{"formula": "W(100) without adsorbates", "case": "one impact of a neutral 25 eV He atom, incident along the normal, on a line that passes 1.41 Å from W at the top and 1.74 Å from W at the top, slab at 0 K, at the moment of the greatest force on the projectile", "xc": "r2SCAN molecular dynamics", "remark": "one trajectory, not a mean", "force on the projectile [eV/Å]": 68.8, "distance from the projectile to the nearest W atom [Å]": 1.07, "depth of the projectile (below the host's highest atom, negative above it) [Å]": 0.82, "kinetic energy of the projectile [eV]": 4.62}
{"formula": "Pt(111) without adsorbates", "case": "one impact of a neutral 14.3 eV Xe atom, angle to normal: 45°, impact parameters: 1.31 Å and 1.61 Å (two top-layer Pt atoms), slab temperature: 0 K, time: at max. force on projectile", "xc": "r2SCAN molecular dynamics", "remark": "one trajectory, not a mean", "force on the projectile [eV/Å]": 17.2, "distance from the projectile to the nearest Pt atom [Å]": 2.08, "depth of the projectile (below the host's highest atom, negative above it) [Å]": -1.55, "kinetic energy of the projectile [eV]": 7.25}